Computed values

We ran harmonic transition-state theory on r2SCAN+rVV10//rev-vdW-DF2 on the reaction Rh(hfac)(CO)2* → Rh(CF3C(O)CC(CF3)O)(CO)2* + H* on Rh(100) (hfac: hexafluoroacetylacetonate) (remark: the same calculation in rev-vdW-DF2 missed its lab check on barriers) and found that its log10 of the forward rate constant in s⁻¹ (200 °C) is 2.0, its log10 of the forward rate constant in s⁻¹ (300 °C) is 4.0, its log10 of the forward rate constant in s⁻¹ (400 °C) is 5.4, its log10 of the backward rate constant in s⁻¹ (300 °C, per site at unit coverages) is 4.3 and its log10 of the reaction probability per collision from the gas (300 °C) is 0.0.